When a (010)-oriented WTa surface (Cmmm) (d_slab = 11.5 Å) is calculated with DFT (PBE), the calculated energy gap is 0.0 eV.

We ran HSE06@PBE on a (0001)-oriented quartz-type germanium dioxide surface (d_slab = 11.4 Å) and found that its calculated energy gap is 5.5 eV. Experimentally, bulk GeO2 (hexagonal, quartz type, P3121) has a band gap of 6.6 eV.